Simulation summary

crystal	method	shortest Nb-Si distance (adsorbate Nb, surface Si) [angstrom]	shortest adsorbate-surface Nb-Nb bond length [angstrom]	shortest H-Nb distance (adsorbate H, surface Nb) [angstrom]	maximum Nb-C bond length within the adsorbate [angstrom]	largest C-C bond length inside the adsorbate [angstrom]	Nb-H bond length of the adsorbed species [angstrom]
NbHCp adsorbed on Si-terminated NbSi2(10-12)	rev-vdW-DF2	2.56	2.89	1.97	2.45	1.43	1.86